First-principles data

Compound & Case & Method & Remark & Result \\
\hline
rutile-type TiO$_2$–SnO$_2$ superlattice with (101) interfaces & 1 and 1 cation planes in turn, stress-free, space group Pc, the ideal rutile cell's axes, single domain at 0 K and fixed strain & GGA-PBEsol & the same calculation in r2SCAN+rVV10 missed its lab check; the cell is polar, so this may be a frozen ferroelectric's response; undoped rutile TiO2 comes out much too soft & average static dielectric constant 36.2; static k value (out of plane) 24.2; static dielectric constant along a 35.0; b-axis static dielectric constant 46.6; total (ionic + electronic) dielectric constant in the c direction 27.1 \\
monoclinic (P21/c) HfO$_2$ with Zr on 50% of cation sites, the dopants filling adjacent cation planes in turn, normal to the polar phase's b axis & stress-free, Hf16Zr16O64 cell & HSE & - & ⟨ε^S⟩, static relative permittivity 18.1; lowest principal low-frequency permittivity at constant strain, electronic plus ionic 15.2; median principal value of the static relative permittivity tensor, constant strain 18.6; largest principal static ε$_r$ at constant strain 20.4 \\
perovskite BaTiO$_3$ with 2 Al substituting for Ti and 1 O vacancy per 8 formula units & lowest arrangement found, stress-free, space group P4mm, pseudocubic axes a ≤ b ≤ c, single domain at 0 K and fixed strain & r²SCAN+rVV10 with PBEsol's Born charges and ε∞ & this method missed its lab check; the cell is polar, so this may be a frozen ferroelectric's response & average static dielectric constant 102; static dielectric constant along a 141; b-axis static dielectric constant 141; total (ionic + electronic) dielectric constant in the c direction 22.4 \\
anatase TiO$_2$ supercell of 8 formula units with 2 Ti replaced by Ga and 1 O vacancy & lowest arrangement found, stress-free, space group C2/m, the ideal anatase cell's axes a ≤ b, single domain at 0 K and fixed strain & GGA-PBEsol & the same calculation in r2SCAN+rVV10 missed its lab check; the anatase cell is probably only metastable & average static dielectric constant 26.5; static dielectric constant along a 24.1; b-axis static dielectric constant 37.1; total (ionic + electronic) dielectric constant in the c direction 18.5 \\
anatase TiO$_2$ co-doped with 2 Al and 2 Sb on Ti sites per 8 formula units & lowest arrangement found, stress-free, space group C2/m, the ideal anatase cell's axes a ≤ b, single domain at 0 K and fixed strain & r²SCAN+rVV10 with PBEsol's Born charges and ε∞ & this method missed its lab check & average static dielectric constant 22.2; static dielectric constant along a 22.7; b-axis static dielectric constant 30.5; total (ionic + electronic) dielectric constant in the c direction 13.3 \\
Y/H co-substituted polar orthorhombic Hf$_{0.5}$Zr$_{0.5}$O$_2$, Y at 3.12% of the cation sublattice and H at 1.56% of the anion sublattice & stress-free, one quasi-random Zr16Hf15YO63H cell & r²SCAN & - & ⟨ε^S⟩, static relative permittivity 23.6; low-frequency dielectric constant along [100], the long axis, at constant strain 20.4; static dielectric constant along b at fixed strain 25.4; static dielectric constant along the polar c axis at fixed strain 25.1 \\
monoclinic (P21/c) Hf0.5Zr0.5O2 with Ca on 6.25% of the cation sites and compensating vacancies on 3.12% of the O sites & clamped to the polar phase's (111) plane at +2% biaxial strain, in its own lowest orientation, one quasi-random Hf15Zr15Ca2O62 cell & r²SCAN+rVV10 & not checked against measurements & ⟨ε^S⟩, static relative permittivity 19.2; static permittivity normal to the film at fixed strain, with its long axis at about 55° to the film's normal, its twofold axis at about 55° to the film's normal and the normal within its obtuse angle 20.0; direction-averaged optical permittivity 4.73; lowest principal low-frequency permittivity at constant strain, electronic plus ionic 16.6; median principal value of the static relative permittivity tensor, constant strain 20.0; largest principal static ε$_r$ at constant strain 20.9 \\
Y,Ti-codoped t-Hf$_{0.5}$Zr$_{0.5}$O$_2$ (P42/nmc) with 6.25% Y and 3.12% Ti on the cation sublattice and 1.56% of O sites vacant for charge compensation & stress-free, one quasi-random Zr15Hf14Y2TiO63 cell & HSE & the same calculation in r2SCAN+rVV10 missed its lab check & ⟨ε^S⟩, static relative permittivity 39.9; lowest principal low-frequency permittivity at constant strain, electronic plus ionic 21.6; median principal value of the static relative permittivity tensor, constant strain 46.5; largest principal static ε$_r$ at constant strain 51.7 \\